Computed values

Sc5SiSe4 (I4/m) | PET-OMAD-S (machine-learned potential) | elastic stiffness constant C44 29.71 GPa | Poisson's ratio (Voigt–Reuss–Hill average) 0.262 | polycrystalline P-wave velocity 5.496 km/s | polycrystalline shear wave velocity 3.121 km/s | Debye temperature from elastic constants 382.4 K